DFT results

We ran r2SCAN+D3(BJ) on trigonal AlGa₃S₄F₄ (P3m1) and found that its calculated band gap is 4.00 eV.

When the Sn(Mg) defect in cubic Mg₆Si₂N (Fm3̄m) (substituted fraction x = 1/48) is calculated with r2SCAN meta-GGA, the density of states within about 0.4 eV of the Fermi level is 0.302 states/eV per atom.

When the (101) surface of HfO2 (P42/nmc) (8.8 Å film) is calculated with HISS+SOC, the calculated smallest direct gap is 6.927 eV. Experimentally, bulk HfO2 (phase not stated) has a smallest direct gap of 5.9 eV.

We ran HSE06 hybrid DFT on Sb substituting for Ge (9-fold site) in Sr5Ge3 (I4/mcm) (1 in 12) and found that its density of states within about 0.4 eV of the Fermi level is 0.212 states/eV per atom.

When the Cl(O) defect (site 1 of 9) in monoclinic La₄LuScO₉ (Cm) (substituted fraction x = 1/18) is calculated with HSE06 hybrid DFT, the lattice constant a is 19.35 Å, the lattice constant b is 3.974 Å, the lattice constant c is 6.464 Å, the mean distance from the doped site to its nearest neighbour is 2.674 Å and the change in volume per atom is 3.163 %.

We ran r2SCAN-L on the Sc(Ta) defect in cubic TaCo₂Cu (Fm3̄m) (substituted fraction x = 1/8) (remark: doubtful: the average over energy may be far from the value at the Fermi level itself, and can even change the other way) and found that its density of states within about 0.4 eV of the Fermi level is 0.659 states/eV per atom.

We ran PET-MAD-S 1.6 (machine-learned potential) on tetragonal PdCuGa (I4mm) (remark: without LO-TO splitting) and found that its highest zone-center phonon is 199 cm⁻¹.

When the (001) surface of TlFeBr3 (Pnma) (7.5 Å film) is calculated with DFT-LDA (remark: doubtful: it includes the strain energy of another functional's geometry), the surface energy is 0.24 J/m².